Calculated properties

When Ruddlesden–Popper Zr2Ba3O7 is calculated with hybrid DFT (HSE06), the formation enthalpy is -3.29 eV per atom.

We ran r²SCAN+rVV10 on PbCsCl3 (P21/m) and found that its formation enthalpy is -1.79 eV per atom.